DFT results

The (11$\bar{2}$3) facet of CuPt$_3$Y$_2$ in P6$_3$/mmc was studied in r²SCAN, where its surface energy per unit area equals 1.60 J/m2.

ordered Hg$_{0.25}$Zn$_{0.75}$Se in Pmn2$_1$ was studied in r²SCAN, where its magnetic moment equals 0.00 μB per atom.

The (13-41) surface of Fe12Rh in R-3 was studied in r²SCAN, where its vacuum work function equals 4.82 eV.

As$_3$Nd$_4$S in I4/mmm was studied in r2SCAN+rVV10 (remark: 4f moments left out), where its magnetic moment equals 0.00 μB per atom.

Within r²SCAN, In$_3$Pd$_2$Y$_3$ in P$\bar{6}$2m is found to have an average volume per atom of 23.4 A^3/atom.

The (11-28) surface of Ru2B3 in P63/mmc was studied in r²SCAN, where its surface energy per unit area equals 3.06 J/m2.

GaHgSbTe in R3m was studied in r2SCAN+rVV10, where its average volume per atom equals 31.4 A^3/atom.

Mg15Cd in P-6m2 was studied in r²SCAN, where its formation energy from the elements equals -0.01 eV per atom.

The (10$\bar{1}$0) facet of N$_3$Sc$_4$Si in P6$_3$/mmc was studied in r²SCAN, where its adsorption energy of intact H$_2$ (r²SCAN) equals -0.16 eV.

Within r²SCAN, Mg2Ni3Si-type GaRh$_3$Sm$_2$ is found to have a ρ of 10.35 g cm⁻³, a formation energy with respect to competing phases of -37 meV atom⁻¹ and a DOS(E$_F$) of 0.40 per eV per atom.

Within r2SCAN+U, HfO$_9$V$_3$ in P2$_1$/c (element: O) is found to have a surface V_O formation energy of 2.98 eV.

Bi$_3$Sb in R3m was studied in r2SCAN+D4, where its bulk elastic modulus equals 33 GPa.

The (021) facet of O$_4$PbTi in P2/c was studied in r²SCAN, where its surface energy per unit area equals 1.08 J/m2.

Within PBEsol, the (012) facet of AlTi$_4$ in Imma is found to have a vacuum work function of 3.92 eV.

Within r2SCAN+rVV10, rubidium diselenite in P1 is found to have a calculated E$_{gap}$ of 3.84 eV.

Within r²SCAN, the (111) facet of AuCu$_4$Er in F$\bar{4}$3m (remark: on the Er side of (111), with the saddle 0.69 eV below the gas) is found to have a H$_2$O dissociation barrier starting from the gas-phase molecule at the r2SCAN level of 0.00 eV.